P-3m1 CaMg2Sb2(0001) on P3221 SiO2(10-11), fit 3 / r²SCAN+rVV10 / shortest nearest-neighbour distance across the interface 1.84 Å
tetragonal tantalum dioxide (100)/monoclinic Y₂MoO₆(110) stack / r²SCAN+rVV10 / shortest nearest-neighbour distance across the interface 1.86 Å / interface dipole potential -1.01 eV
orthorhombic Pd₂B(010)/orthorhombic Ba₅Sb₄(201) stack, fit 3 / r²SCAN+rVV10 / shortest nearest-neighbour distance across the interface 2.42 Å / interface dipole potential 1.70 eV
P63/mmc Re(0001) on R-3m Sb2Te3(0001) / r²SCAN+rVV10 / shortest nearest-neighbour distance across the interface 2.66 Å / interface dipole potential 0.615 eV
cubic niobium(100)/hexagonal ScAl₃C₃(10-10) stack / r²SCAN+rVV10 / shortest nearest-neighbour distance across the interface 2.17 Å / interface dipole potential -0.174 eV
cubic BaMoO₃(111)/rhombohedral In₆WO₁₂(0001) stack / r²SCAN+rVV10 / shortest nearest-neighbour distance across the interface 1.88 Å / interface dipole potential -0.319 eV
cubic ScNi₂(100)/rhombohedral KLaO₂(10-14) stack / r²SCAN+rVV10 / shortest nearest-neighbour distance across the interface 2.02 Å / interface dipole potential 2.50 eV
P4/mbm V3B2(201) on P42/mnm SnO2(100) / r²SCAN+rVV10 / shortest nearest-neighbour distance across the interface 1.41 Å / interface dipole potential -1.35 eV